Computed values

1. GdB2C2 (P4/mbm): DFT (r2SCAN) net spin moment 0.0 μB/atom
2. Al3AgAs2Te2 (P-4m2): r²SCAN+rVV10 net spin moment 0.0 μB/atom
3. MnFeRhSb2(PO4)6 (R3): r²SCAN+U net spin moment 0.0 μB/atom
4. Er2Rb3SbS6 (C2/m): DFT (r2SCAN) (remark: 4f moments left out) net spin moment 0.0 μB/atom
5. rock-salt EuO: DFT (r2SCAN) net spin moment 3.5 μB/atom; vs experiment: saturation moment per atom = 3.4 μB (rock-salt)
6. Lu4GaTe3 (P2/c): DFT (r2SCAN) net spin moment 0.0 μB/atom
7. Hg7TiMg8 (Pmm2): DFT (r2SCAN) net spin moment 0.0 μB/atom
8. K2Ba2ZrTiTa2O12 (R-3m): DFT (r2SCAN) net spin moment 0.0 μB/atom
9. WAgBa3O6F (P21): DFT (r2SCAN) net spin moment 0.0 μB/atom
10. fcc Fe: DFT (r2SCAN) net spin moment 2.8 μB/atom; vs experiment: Fe (fcc, Fm-3m): saturation moment per atom = 2.5 μB (film, metastable fcc, epitaxial, high-spin, lattice constant 3.65 A)
11. GaAl3Sb3As (Pmn21): r²SCAN+rVV10 net spin moment 0.0 μB/atom
12. MgCd2ZnS4 (Pc): DFT (r2SCAN) net spin moment 0.0 μB/atom
13. La3BC2N (Cmcm): DFT (PBEsol) net spin moment 0.0 μB/atom
14. CuIrBa2 (R3m): optB86b-vdW net spin moment 0.0 μB/atom
15. InMg2N (Cmcm): DFT (r2SCAN) net spin moment 0.0 μB/atom
16. Si39C41 (Pm): DFT (r2SCAN) net spin moment 0.0 μB/atom